{"compound": "bare (110)-oriented molybdenum surface", "system": "surface Mo atom (bonded to 10 Mo, and to 2 C and Ru of the adsorbate; 0.1 Å below the adsorbate-free surface's top heavy atom) beside intact adsorbed tricarbonyl(2,3-dimethylbutadiene)ruthenium, coverage 0.89 × 10¹⁴ cm⁻²", "method": "PBEsol ΔSCF on r2SCAN+rVV10 geometries", "remark": "its lab check passed, but had no case like this; at best metastable, as a reacted form is lower", "Mo 3d5/2 BE (vs. EF, one-point calibration to experiment) [eV]": 227.46, "molybdenum 3d5/2 core-electron binding energy shift (ΔCEBE) from the same level in the substrate [eV]": -0.43}
{"compound": "(-111)-oriented monoclinic HfO2 after surface hydroxylation (2.3 × 10¹⁴ terminal and 2.3 × 10¹⁴ bridging OH groups/cm²)", "system": "Mo atom (bonded to 2 O and 2 Cl, and to 2 O of the surface) of intact adsorbed MoO2Cl2, coverage 0.76 × 10¹⁴ cm⁻²", "method": "HSE06 ΔSCF on r2SCAN+rVV10 geometries", "remark": "its lab check passed, but had no case like this; its calibration, in a metal, may not carry over; less sure, as electrons probably drifted into a level that the hole pulls down; functionals disagree widely; less sure for a transition metal in a compound", "Mo 3d5/2 core-electron binding energy (CEBE) from the adsorbate-free substrate's vacuum level on a scale anchored to one measured line [eV]": 238.32}
{"compound": "amorphous SiO2 film with Mo(110) top and bottom electrodes and 1.8 × 10¹⁴ cm⁻² of extra oxygen", "system": "Mo atom (bonded to 2 O at 2.18 to 2.38 Å and 9 Mo at 2.59 to 3.23 Å; in the electrode's outer plane) in a stack", "method": "r2SCAN ΔSCF", "remark": "atoms' shifts narrowly missed their lab check; one small model of the interface; the stack has a lower, rebuilt form", "Mo 3d5/2 BE (vs. EF, calibrated to one measured line) [eV]": 228.37, "Mo 3d core-level shift relative to the mean binding energy inside the electrode [eV]": 0.30}
{"compound": "monoclinic HfO2(010) between Mo(110) electrodes", "system": "Mo atom (bonded to 1 O at 2.16 Å and 8 Mo at 2.61 to 3.13 Å; in the electrode's outer plane) in a stack", "method": "r2SCAN ΔSCF", "remark": "atoms' shifts narrowly missed their lab check; one small model of the interface", "Mo 3d5/2 BE (vs. EF, calibrated to one measured line) [eV]": 227.95, "Mo 3d core-level shift relative to the mean binding energy inside the electrode [eV]": -0.19}
{"compound": "bare amorphous InGaZnO4 substrate", "system": "Mo atom (bonded to 6 C) of intact adsorbed Mo(CO)6, coverage 0.86 × 10¹⁴ cm⁻²", "method": "r2SCAN ΔSCF on r2SCAN+rVV10 geometries", "remark": "its lab check passed, but had no case like this; one small patch, and a learned potential made the glass; its calibration, in a metal, may not carry over; less sure for a transition metal in a compound", "Mo 3d5/2 core-electron binding energy (CEBE) from the adsorbate-free substrate's vacuum level on a scale anchored to one measured line [eV]": 234.68}
{"compound": "hydroxylated α-Al2O3(0001) slab carrying 15.3 bridging OH groups per square nanometer of surface", "system": "Mo atom (in Cl3MoO; bonded to O and 3 Cl, and to 3 O of the surface) of the adsorbed product of the step O-H* + MoOCl4 → O-MoOCl3* + HCl, coverage 0.73 × 10¹⁴ cm⁻²", "method": "PBEsol ΔSCF on r2SCAN+rVV10 geometries", "remark": "its lab check passed, but had no case like this; its calibration, in a metal, may not carry over; the product may have lower forms; less sure, as electrons probably drifted into a level that the hole pulls down; functionals disagree widely; less sure for a transition metal in a compound", "Mo 3d5/2 core-electron binding energy (CEBE) from the adsorbate-free substrate's vacuum level on a scale anchored to one measured line [eV]": 236.10}
{"compound": "H-terminated Si(110) (one H per top-layer Si atom)", "system": "Mo atom (in ClMoO2; bonded to 2 O and Cl, and to Si of the surface) of the adsorbed product of the step Si-H* + MoO2Cl2 → Si-MoO2Cl* + HCl, coverage 0.80 × 10¹⁴ cm⁻²", "method": "PBEsol ΔSCF on r2SCAN+rVV10 geometries", "remark": "its lab check passed, but had no case like this; its calibration, in a metal, may not carry over; the product may have lower forms; less sure, as electrons probably drifted into a level that the hole pulls down; less sure for a transition metal in a compound", "Mo 3d5/2 core-electron binding energy (CEBE) from the adsorbate-free substrate's vacuum level on a scale anchored to one measured line [eV]": 235.11}